Relaxed structures from a DFT study of Cd on Ga's site at the As core of the 30° Shockley partial in GaAs (F-43m)

They can include metastable forms and reference structures, such as a clean host or a free molecule. Learned potentials proposed many of the starting structures, and made any amorphous part.

The defect in the dipole's cell (As288CdGa287, charge -1), relaxed in r2SCAN:
576
Lattice="21.4436 -19.6645 0.9696 20.3312 19.6645 -0.8532 0 0 16.0337" pbc="T T T"
As 12.493 9.414 -0.368
Ga 28.721 10.223 -0.278
As 17.187 6.125 -0.194
As 24.147 6.12 -0.153
Ga 19.506 6.934 -0.156
Ga 26.454 6.935 -0.203
As 19.484 9.39 -0.166
As 26.424 9.385 -0.204
Ga 14.828 10.219 -0.239
Ga 21.8 10.203 -0.156
As 14.855 12.68 -0.208
Ga 24.212 3.669 -0.101
As 21.802 12.658 -0.117
Ga 17.187 13.489 -0.131
Ga 24.111 13.474 -0.141
As 24.132 15.927 -0.06
As 17.251 15.944 -0.043
Ga 19.582 16.778 -0.013
Ga 15.19 0.383 0.067
Ga 26.86 -2.855 0.232
As 12.986 -0.524 0.204
Ga 13.01 -2.936 0.328
As 31.643 -3.58 0.392
Ga 10.73 -6.302 0.486
Ga 31.623 -6.062 0.49
As 10.764 -3.901 0.509
As 8.391 -7.011 0.607
Ga 6.095 -2.903 0.737
Ga 33.999 -2.805 0.861
As 6.095 -0.431 0.909
Ga 3.873 0.445 0.996
As 41.222 -0.424 1.106
Ga 38.934 0.41 1.164
As 4.215 2.886 1.209
As 34.163 -0.363 1.281
Ga 6.585 3.682 1.261
As 6.636 6.144 1.366
Ga 34.489 3.748 1.508
As 34.527 6.189 1.54
Ga 8.978 6.946 1.549
As 11.415 2.786 1.641
Ga 11.327 10.259 1.609
As 32.189 2.996 1.676
As 13.681 6.121 1.704
Ga 29.907 6.995 1.676
As 29.891 9.432 1.701
As 9.557 -0.644 1.843
Ga 13.726 3.657 1.768
Ga 27.677 3.679 1.85
As 27.62 6.134 1.792
Ga 16.007 6.938 1.793
As 15.996 9.397 1.778
As 22.958 9.386 1.844
Ga 18.321 10.209 1.836
Ga 25.268 10.198 1.809
As 25.26 12.648 1.844
As 18.425 2.851 1.894
As 25.38 2.856 1.907
Ga 20.735 3.667 1.911
As 20.675 6.12 1.856
Ga 22.987 6.933 1.852
As 18.337 12.666 1.876
Ga 20.656 13.484 1.898
As 23.221 -0.42 2.041
As 30.043 -0.405 1.952
Ga 25.519 0.404 2.004
As 20.704 15.94 1.985
Ga 23.02 16.772 1.971
As 16.301 -0.421 2.114
Ga 11.767 0.363 2.075
Ga 18.587 0.402 2.071
As 18.73 -16.791 2.212
Ga 21.042 -15.959 2.178
As 21.045 -3.687 2.184
Ga 16.413 -2.873 2.22
Ga 23.355 -2.871 2.186
As 21.109 -13.504 2.252
Ga 16.5 -12.672 2.314
Ga 23.43 -12.685 2.26
As 16.505 -10.224 2.337
As 23.452 -10.228 2.287
Ga 18.813 -9.407 2.291
Ga 25.777 -9.413 2.328
As 18.792 -6.956 2.272
As 25.768 -6.956 2.301
Ga 21.102 -6.139 2.254
As 14.134 -3.742 2.331
As 28.052 -3.674 2.28
Ga 30.372 -2.817 2.317
Ga 14.167 -6.181 2.369
Ga 28.092 -6.13 2.372
Ga 9.557 -3.028 2.446
Ga 32.17 0.656 2.377
As 30.445 -10.244 2.479
Ga 11.878 -9.445 2.476
As 11.866 -7.007 2.508
As 32.792 -6.928 2.531
Ga 7.232 -6.206 2.627
As 7.246 -3.766 2.687
Ga 35.134 -6.147 2.755
As 35.19 -3.69 2.843
Ga 7.477 0.401 2.782
Ga 37.546 -2.889 2.94
As 2.81 -0.427 3.001
Ga 0.534 0.42 3.051
As 37.789 -0.436 3.151
Ga 35.507 0.367 3.247
As 7.789 2.823 3.259
As 35.616 2.856 3.463
Ga 10.172 3.575 3.573
As 10.16 6.068 3.577
Ga 33.38 6.987 3.566
As 12.491 9.404 3.64
Ga 31.083 3.847 3.692
As 31.05 6.261 3.684
Ga 12.488 6.926 3.683
Ga 28.737 10.223 3.726
As 14.919 2.844 3.823
As 28.84 2.863 3.841
As 17.184 6.119 3.815
Ga 26.462 6.948 3.802
As 19.486 9.39 3.842
As 26.431 9.398 3.803
Ga 14.823 10.217 3.77
As 14.844 12.682 3.804
As 21.915 2.852 3.925
Ga 17.244 3.662 3.88
Ga 24.216 3.671 3.905
As 24.157 6.124 3.853
Ga 19.505 6.933 3.853
Ga 21.804 10.207 3.852
As 21.815 12.664 3.889
Ga 17.176 13.486 3.883
Ga 24.129 13.485 3.866
As 24.178 15.944 3.942
Ga 22.07 0.402 4.039
Ga 28.913 0.383 3.977
As 17.231 15.942 3.978
Ga 19.559 16.773 4.003
As 19.782 -0.422 4.06
As 26.629 -0.419 4.052
Ga 15.057 0.397 4.075
As 22.18 -16.783 4.178
Ga 17.578 -15.966 4.234
Ga 24.511 -15.952 4.188
As 17.587 -3.697 4.217
As 24.533 -3.691 4.214
Ga 19.885 -2.873 4.183
Ga 26.848 -2.862 4.248
As 12.732 -0.448 4.197
As 17.641 -13.509 4.3
As 24.583 -13.497 4.269
Ga 19.952 -12.686 4.265
Ga 26.917 -12.685 4.328
As 19.968 -10.23 4.291
As 26.95 -10.221 4.347
Ga 22.284 -9.412 4.287
As 22.268 -6.958 4.267
Ga 17.638 -6.148 4.281
Ga 24.587 -6.144 4.29
Ga 12.948 -2.895 4.305
As 13.052 -10.245 4.447
Ga 15.356 -9.425 4.359
As 15.339 -6.984 4.352
As 29.296 -6.924 4.404
As 31.659 -3.578 4.397
Ga 29.283 -9.397 4.454
Ga 10.678 -6.152 4.503
Ga 31.628 -6.061 4.496
As 10.646 -3.68 4.527
As 8.386 -6.996 4.615
Ga 6.168 -2.906 4.737
As 6.397 -0.441 4.846
Ga 34.039 -2.843 4.854
Ga 32.255 0.651 4.861
Ga 4.079 0.416 4.956
As 41.143 -0.427 5.144
Ga 38.859 0.414 5.211
As 4.247 2.874 5.206
As 34.378 -0.43 5.277
Ga 6.6 3.675 5.26
As 6.646 6.139 5.361
Ga 34.51 3.752 5.489
As 34.536 6.191 5.55
Ga 8.989 6.929 5.543
As 32.227 2.975 5.64
Ga 11.326 10.257 5.615
As 11.38 2.782 5.689
As 13.673 6.109 5.72
Ga 29.903 7.006 5.714
As 29.891 9.442 5.722
Ga 13.72 3.641 5.795
Ga 27.669 3.685 5.828
As 27.617 6.14 5.801
Ga 16.004 6.93 5.804
As 15.995 9.392 5.784
Ga 18.322 10.205 5.843
Ga 25.269 10.198 5.819
As 30.242 -0.347 5.946
As 18.437 2.854 5.903
As 25.374 2.858 5.916
Ga 20.746 3.668 5.919
As 20.679 6.121 5.863
Ga 22.991 6.934 5.856
As 22.959 9.386 5.852
As 25.259 12.647 5.858
As 18.341 12.662 5.88
Ga 20.662 13.485 5.901
As 16.313 -0.427 6.046
Ga 18.6 0.404 6.031
Ga 25.489 0.405 6.044
As 20.717 15.941 5.982
Ga 23.034 16.78 5.964
As 23.204 -0.423 6.069
As 18.714 -16.788 6.226
Ga 21.03 -15.956 6.192
As 21.048 -3.691 6.201
Ga 16.418 -2.878 6.207
Ga 23.356 -2.873 6.2
Ga 11.629 0.377 6.249
As 21.102 -13.501 6.263
Ga 16.508 -12.675 6.322
Ga 23.422 -12.676 6.271
As 23.451 -10.22 6.296
Ga 18.817 -9.41 6.303
Ga 25.777 -9.404 6.338
As 18.795 -6.959 6.288
As 25.776 -6.945 6.309
Ga 21.105 -6.143 6.267
As 14.128 -3.721 6.288
As 28.074 -3.651 6.284
Ga 30.4 -2.779 6.316
As 16.511 -10.23 6.353
Ga 14.169 -6.17 6.351
Ga 28.102 -6.111 6.377
As 30.449 -10.255 6.479
Ga 11.881 -9.447 6.452
As 11.871 -7.009 6.452
As 32.788 -6.93 6.54
Ga 7.232 -6.212 6.645
Ga 9.53 -3.011 6.644
As 7.228 -3.773 6.731
Ga 35.128 -6.147 6.774
As 35.173 -3.688 6.879
As 2.867 -0.417 6.933
Ga 37.524 -2.879 6.962
Ga 0.579 0.42 7.003
Ga 7.352 0.433 6.965
As 37.702 -0.419 7.21
As 9.52 -0.615 7.259
Ga 35.408 0.445 7.338
As 7.76 2.856 7.288
As 35.599 2.901 7.485
Ga 10.159 3.602 7.617
As 10.152 6.087 7.589
Ga 33.373 6.995 7.574
As 12.493 9.41 7.646
Ga 31.085 3.73 7.678
As 31.07 6.182 7.682
Ga 12.487 6.934 7.695
Ga 28.725 10.228 7.738
As 14.948 2.849 7.834
As 28.812 2.888 7.84
As 17.194 6.131 7.824
Ga 26.457 6.939 7.813
As 26.428 9.39 7.812
Ga 14.828 10.215 7.777
As 14.855 12.677 7.808
Ga 29.001 0.444 7.912
As 21.913 2.851 7.938
Ga 17.259 3.677 7.887
Ga 24.216 3.672 7.915
As 24.151 6.124 7.863
Ga 19.513 6.94 7.86
As 19.488 9.394 7.851
Ga 21.805 10.207 7.861
As 21.807 12.662 7.899
Ga 17.187 13.487 7.885
Ga 24.118 13.48 7.875
As 26.702 -0.406 8.032
As 17.251 15.943 7.974
As 24.142 15.934 7.953
Ga 19.582 16.777 8.004
As 12.979 -0.461 8.113
As 19.741 -0.419 8.066
Ga 15.224 0.408 8.052
Ga 22.035 0.399 8.053
As 22.192 -16.784 8.176
Ga 24.522 -15.955 8.185
As 17.571 -3.692 8.223
As 24.544 -3.683 8.223
Ga 19.872 -2.87 8.189
Ga 17.579 -15.961 8.252
As 17.641 -13.505 8.316
As 24.588 -13.499 8.267
Ga 19.952 -12.684 8.278
Ga 26.923 -12.692 8.329
As 19.972 -10.229 8.304
Ga 22.288 -9.409 8.299
As 22.275 -6.955 8.278
Ga 17.626 -6.144 8.288
Ga 24.594 -6.138 8.299
Ga 12.999 -2.921 8.305
Ga 26.861 -2.853 8.25
As 26.951 -10.226 8.351
Ga 15.344 -9.422 8.362
As 15.323 -6.975 8.351
As 29.292 -6.924 8.408
As 31.642 -3.579 8.408
As 13.031 -10.222 8.457
Ga 29.281 -9.396 8.451
Ga 10.737 -6.3 8.501
Ga 31.622 -6.06 8.504
As 10.764 -3.892 8.515
As 8.397 -7.004 8.624
Ga 6.108 -2.897 8.754
Ga 33.998 -2.804 8.877
As 6.15 -0.423 8.902
Ga 3.91 0.443 8.998
As 41.222 -0.424 9.126
Ga 38.934 0.411 9.183
As 4.222 2.888 9.223
As 34.161 -0.363 9.299
Ga 6.587 3.689 9.287
As 6.638 6.152 9.378
Ga 34.488 3.749 9.527
Ga 8.978 6.962 9.546
As 34.527 6.19 9.559
Ga 11.328 10.265 9.622
As 11.426 2.812 9.678
As 32.189 2.997 9.694
As 13.688 6.133 9.724
Ga 29.908 6.999 9.693
As 29.893 9.437 9.718
As 9.604 -0.613 9.785
Ga 13.742 3.672 9.799
As 27.621 6.137 9.809
Ga 16.015 6.946 9.814
As 16.001 9.404 9.795
Ga 25.272 10.205 9.826
As 18.434 2.857 9.917
As 25.38 2.858 9.925
Ga 20.742 3.671 9.93
Ga 27.677 3.681 9.867
As 20.68 6.124 9.873
Ga 22.991 6.938 9.868
As 22.963 9.391 9.861
Ga 18.325 10.214 9.853
As 18.341 12.67 9.892
As 25.267 12.656 9.861
Ga 20.661 13.488 9.914
As 30.043 -0.404 9.97
Ga 25.519 0.405 10.023
As 20.712 15.943 10
Ga 23.029 16.775 9.986
As 16.313 -0.418 10.1
As 23.22 -0.419 10.061
Ga 11.809 0.388 10.05
Ga 18.596 0.406 10.066
As 18.731 -16.79 10.23
Ga 21.043 -15.959 10.197
As 21.046 -3.686 10.204
Ga 16.415 -2.871 10.225
Ga 23.356 -2.87 10.205
As 21.109 -13.504 10.271
Ga 16.5 -12.671 10.334
Ga 23.43 -12.685 10.279
As 23.452 -10.228 10.305
Ga 18.814 -9.407 10.309
Ga 25.777 -9.413 10.345
As 18.793 -6.955 10.292
As 25.769 -6.955 10.319
Ga 21.103 -6.138 10.272
As 14.132 -3.73 10.312
As 28.052 -3.673 10.297
Ga 30.373 -2.817 10.335
As 16.506 -10.223 10.357
Ga 14.167 -6.172 10.363
Ga 28.093 -6.129 10.389
Ga 32.169 0.657 10.396
As 30.444 -10.232 10.481
Ga 11.877 -9.433 10.494
As 11.864 -6.991 10.53
As 32.793 -6.924 10.544
Ga 9.571 -2.997 10.453
Ga 7.24 -6.194 10.645
As 7.261 -3.751 10.702
Ga 35.136 -6.145 10.77
Ga 7.518 0.424 10.784
As 35.19 -3.688 10.859
Ga 37.547 -2.888 10.957
As 2.835 -0.424 11.006
Ga 0.552 0.42 11.061
As 37.788 -0.435 11.168
Ga 35.506 0.368 11.264
As 7.807 2.846 11.273
As 35.616 2.857 11.481
Ga 10.179 3.657 11.593
As 10.154 6.128 11.569
Ga 33.379 6.993 11.583
Ga 31.082 3.85 11.709
As 31.05 6.264 11.701
Ga 12.494 6.949 11.7
As 12.496 9.423 11.654
Ga 28.739 10.231 11.743
As 14.924 2.853 11.846
As 17.19 6.128 11.834
Ga 26.463 6.95 11.819
As 26.434 9.402 11.82
Ga 14.829 10.229 11.787
As 14.848 12.691 11.819
As 21.914 2.853 11.945
As 28.84 2.864 11.859
Ga 17.242 3.67 11.899
Ga 24.215 3.671 11.923
As 24.158 6.126 11.87
Ga 19.509 6.939 11.869
As 19.49 9.395 11.859
Ga 21.807 10.211 11.869
As 21.818 12.668 11.906
Ga 17.181 13.492 11.899
Ga 24.132 13.489 11.883
Ga 28.912 0.383 11.995
As 17.235 15.947 11.994
As 24.184 15.947 11.958
Ga 19.564 16.776 12.018
As 12.806 -0.451 12.102
As 19.765 -0.417 12.076
As 26.627 -0.419 12.071
Ga 15.076 0.396 12.056
Ga 22.057 0.402 12.056
As 22.186 -16.783 12.194
Ga 24.517 -15.954 12.205
As 17.577 -3.69 12.233
As 24.532 -3.691 12.233
Ga 19.876 -2.868 12.198
Ga 17.579 -15.965 12.252
As 17.642 -13.507 12.32
As 24.588 -13.497 12.285
Ga 19.952 -12.684 12.283
Ga 26.923 -12.685 12.346
As 19.968 -10.228 12.31
Ga 22.284 -9.411 12.305
As 22.267 -6.956 12.286
Ga 17.631 -6.14 12.296
Ga 24.587 -6.144 12.308
Ga 12.958 -2.871 12.288
Ga 26.848 -2.863 12.266
As 26.953 -10.221 12.363
Ga 15.352 -9.412 12.373
As 15.33 -6.967 12.362
As 29.298 -6.924 12.419
As 31.659 -3.577 12.413
As 13.051 -10.238 12.463
Ga 29.285 -9.397 12.467
Ga 10.675 -6.11 12.523
Ga 31.629 -6.06 12.512
As 8.39 -6.987 12.633
As 10.641 -3.63 12.557
Ga 6.175 -2.9 12.755
Ga 34.04 -2.842 12.871
As 6.423 -0.436 12.856
Ga 32.255 0.652 12.879
Ga 4.099 0.415 12.967
As 41.152 -0.424 13.152
Ga 38.866 0.415 13.224
As 4.252 2.874 13.221
As 34.378 -0.429 13.294
Ga 6.606 3.671 13.283
As 6.652 6.138 13.378
Ga 34.51 3.754 13.505
As 11.353 2.914 13.642
As 34.535 6.194 13.565
Ga 8.991 6.942 13.561
Ga 11.328 10.263 13.633
As 32.227 2.977 13.657
As 13.688 6.143 13.733
Ga 29.902 7.009 13.731
As 29.89 9.444 13.738
Ga 13.688 3.68 13.793
Ga 27.668 3.685 13.845
As 27.616 6.14 13.817
Ga 16.012 6.952 13.821
As 16.003 9.408 13.801
Ga 25.264 10.192 13.836
As 18.429 2.853 13.922
As 25.373 2.857 13.933
Ga 20.738 3.666 13.938
As 20.676 6.119 13.88
Ga 22.987 6.931 13.874
As 22.955 9.382 13.869
Ga 18.327 10.214 13.86
As 25.25 12.638 13.876
As 18.345 12.669 13.896
Ga 20.665 13.489 13.918
As 30.242 -0.348 13.963
As 20.719 15.944 13.998
Ga 23.036 16.782 13.98
As 16.288 -0.42 14.07
As 23.193 -0.423 14.087
Ga 18.577 0.401 14.053
Ga 25.481 0.403 14.061
As 18.717 -16.787 14.242
Ga 21.034 -15.957 14.208
As 21.039 -3.687 14.218
Ga 16.401 -2.869 14.224
Ga 23.349 -2.873 14.217
Cd 11.58 0.394 14.239
As 21.105 -13.501 14.28
Ga 16.506 -12.667 14.339
Ga 23.426 -12.677 14.288
As 23.453 -10.221 14.313
Ga 18.814 -9.404 14.32
As 18.788 -6.953 14.304
As 25.777 -6.946 14.327
Ga 21.099 -6.139 14.284
As 14.111 -3.703 14.302
As 28.075 -3.654 14.301
Ga 30.401 -2.78 14.333
As 16.507 -10.22 14.368
Ga 25.78 -9.405 14.356
Ga 14.162 -6.15 14.365
Ga 28.104 -6.115 14.396
As 30.449 -10.246 14.497
Ga 11.877 -9.436 14.465
As 11.865 -6.997 14.466
As 32.79 -6.925 14.558
Ga 7.22 -6.223 14.662
As 7.211 -3.793 14.75
Ga 9.497 -2.993 14.703
Ga 35.13 -6.143 14.791
As 35.175 -3.685 14.896
As 2.871 -0.416 14.944
Ga 37.526 -2.877 14.978
Ga 0.582 0.42 15.015
Ga 7.317 0.403 15.02
As 37.705 -0.417 15.223
As 7.754 2.837 15.306
As 9.438 -0.641 15.394
Ga 35.411 0.445 15.354
As 35.6 2.902 15.5
Ga 10.148 3.627 15.595
As 10.143 6.107 15.618
Ga 33.372 6.996 15.588
Ga 31.084 3.73 15.694
As 31.069 6.182 15.698
Ga 12.483 6.939 15.708
As 14.918 2.833 15.834
Ga 28.999 0.443 15.928
As 28.812 2.887 15.856
Ga 17.23 3.666 15.899
As 26.7 -0.407 16.046
As 21.908 2.849 15.955
As 19.724 -0.417 16.091
Ga 22.022 0.397 16.072
As 22.193 -16.784 16.192
Ga 24.524 -15.957 16.201
As 17.559 -3.687 16.241
As 24.542 -3.684 16.238
Ga 19.862 -2.868 16.207
Ga 17.58 -15.96 16.267
As 17.641 -13.503 16.33
As 24.591 -13.5 16.284
Ga 19.952 -12.683 16.293
Ga 26.928 -12.696 16.346
As 19.971 -10.227 16.318
Ga 22.287 -9.409 16.314
As 22.273 -6.954 16.292
Ga 17.618 -6.138 16.307
Ga 24.593 -6.138 16.314
As 26.954 -10.229 16.369
Ga 15.339 -9.412 16.379
As 15.313 -6.963 16.37
As 29.294 -6.929 16.429
As 13.029 -10.22 16.469
Ga 29.284 -9.402 16.476
